{"formula": "Li₂SrNb₂O₇", "sg": "I4/mmm", "xc": "DFT-r2SCAN", "CBM effective mass [m_e]": 0.47}
{"formula": "In₂Sb(PO₄)₃", "sg": "P6₃", "xc": "DFT-r2SCAN", "net magnetic moment μ [μB/atom]": 0.00}
{"formula": "ScTe", "sg": "P6₃/mmc", "xc": "DFT-r2SCAN", "lowest principal plasma energy [eV]": 1.72, "integrated solar absorptance A_sol of an optically flat surface [%]": 50, "plasmonic figure of merit −ε′/ε″ at 633 nm": 0.57, "reflectivity R(λ = 633 nm) [%]": 42, "T_vis (10 nm film) [%]": 70}
{"formula": "LaCoN", "sg": "P4₂/mmc", "xc": "DFT-r2SCAN", "formation energy [eV atom⁻¹]": -0.85}
{"formula": "BaSrS₂", "sg": "R3̄m", "case": "temperature: 300, carriers: electrons, doping: 19", "xc": "r²SCAN's bands with HSE06's correction to the gap (with spin-orbit coupling)", "calculated fundamental gap including spin–orbit effects [eV]": 3.18}
{"formula": "LaGeSbO₆", "sg": "P312", "xc": "DFT-HSE06", "calculated direct gap E_g^dir [eV]": 5.80, "density [g/cm³]": 6.00, "energy relative to the most stable decomposition products [meV/atom]": -42}
{"formula": "TlSbO3", "sg": "P-31c", "xc": "DFT-r2SCAN", "optical permittivity ε_opt": 3.97, "min. optical phonon freq. [cm^-1]": 18, "ω_max(Γ) with LO–TO splitting [cm^-1]": 660}
{"formula": "LiPtBe2", "sg": "Fm-3m", "xc": "DFT-r2SCAN", "calculated band gap [eV]": 0.00}
{"formula": "ZrNbSi", "sg": "I4/mmm", "xc": "DFT-PBEsol", "mean linear thermal expansion coefficient at room temperature (full QHA, PBEsol) [ppm/K]": 6.7}
{"formula": "Hg₃Ge₃Si₅O₁₇", "sg": "C2", "xc": "r²SCAN with independent particles and HSE06's gap, at long wavelengths", "IPA birefringence Δn(0) in the static limit": 0.358, "long-wavelength refractive index (IPA)": 1.88}
{"formula": "Li₄Sr₃Mg₁₃P₄", "sg": "P4/nmm", "xc": "DFT-r2SCAN", "density [g/cm³]": 2.32, "energy relative to the most stable decomposition products [meV/atom]": 48, "cohesive energy [eV atom⁻¹]": 2.48, "DOS at E_F [per eV per atom]": 0.23}
{"formula": "RbCd₂As₂H", "sg": "I4mm", "xc": "DFT-r2SCAN", "net magnetic moment μ [μB/atom]": 0.00}
{"formula": "ZrRhGe", "sg": "P6̄2m", "xc": "DFT-r2SCAN", "density [g/cm³]": 8.88, "energy relative to the most stable decomposition products [meV/atom]": 18, "cohesive energy [eV atom⁻¹]": 5.99, "DOS at E_F [per eV per atom]": 0.67}
{"formula": "MgIn3", "sg": "Pm-3m", "xc": "PBEsol with the coupling to phonons", "Sommerfeld constant γ [mJ/(mol K²)]": 5.07}
{"formula": "LiMg4Sn2", "sg": "P4/mmm", "case": "wavelength: 250, thickness: 10", "xc": "PBEsol, for the best-conducting or the mean polarisation", "remark": "above a zero of ε1 at 1.02 eV that is too damped to count", "E_pl of the lowest plasmon mode (best-conducting or average polarization) [eV]": 11.59}
{"formula": "TlScO₂", "sg": "Pmmn", "xc": "DFT-r2SCAN", "remark": "without LO-TO splitting", "top zone-centre optical mode [cm^-1]": 567}
{"formula": "HgTaO₃", "sg": "P3̄1m", "xc": "DFT-HSE06", "net magnetic moment μ [μB/atom]": 0.00}
{"formula": "TlNbOF₄", "sg": "P2₁/c", "xc": "r²SCAN+rVV10", "formation energy [eV atom⁻¹]": -2.95}
{"formula": "NaLiCu₂O₄", "sg": "P1̄", "xc": "r²SCAN, of the electrons alone", "refractive index": 2.375, "refractive index anisotropy (Δn)": 1.269}
{"formula": "KNaNb₂N₄", "sg": "I4̄", "xc": "DFT-HSE06", "average volume per atom [Å³/atom]": 17.1}
{"formula": "InSb₂Te", "sg": "R3̄m", "xc": "r²SCAN+rVV10", "integrated solar absorptance A_sol of an optically flat surface [%]": 10, "plasmonic figure of merit −ε′/ε″ at 532 nm": 3.93, "reflectivity R(λ = 532 nm) [%]": 91, "visible light transmission (VLT) at 10 nm film thickness [%]": 23}
{"formula": "KNaTe2", "sg": "P63/mmc", "xc": "r²SCAN+rVV10", "net magnetic moment μ [μB/atom]": 0.00}
{"formula": "Pb2Ti3O8", "sg": "C2/m", "xc": "r²SCAN+rVV10", "average volume per atom [Å³/atom]": 13.6}
{"formula": "ScInS2", "sg": "R-3m", "xc": "optB86b-vdW", "formation energy [eV atom⁻¹]": -1.42}